{"compound": "tetragonal SiS2", "space_group": "I-42d", "system": "P on Si's site", "method": "r²SCAN with HSE06 band edges", "(+/0) thermodynamic transition level above the valence band edge [eV]": 2.66, "(+/0) thermodynamic transition level below the conduction band edge [eV]": 1.55, "(0/-) thermodynamic transition level above the valence band edge [eV]": 2.69, "(0/-) thermodynamic transition level below the conduction band edge [eV]": 1.51}
{"compound": "hexagonal La2O3", "space_group": "P-3m1, No. 164", "system": "Mg-for-La substitution", "method": "HSE", "remark": "further charges may be stable", "(2+/+) thermodynamic transition level above the valence band edge [eV]": 0.53, "(2+/+) thermodynamic transition level below the conduction band edge [eV]": 4.74, "(+/-) thermodynamic transition level above the valence band edge [eV]": 1.32, "(+/-) thermodynamic transition level below the conduction band edge [eV]": 3.95}
{"compound": "h-BN", "space_group": "P63/mmc", "system": "Be on B's site next to a vacancy of B", "method": "HSE", "remark": "Be_B–v_B(-3) may not be converged; Be_B–v_B can rearrange into a lower defect", "(2-/3-) thermodynamic transition level above the valence band edge [eV]": 4.54, "(2-/3-) thermodynamic transition level below the conduction band edge [eV]": 1.01}
{"compound": "zinc blende BAs", "system": "As vacancy defect", "method": "HSE", "remark": "v_As(0) can rearrange into a lower defect; v_As(-1) can rearrange into a lower defect", "(0/-) thermodynamic transition level above the valence band edge [eV]": 1.09, "(0/-) thermodynamic transition level below the conduction band edge [eV]": 0.73}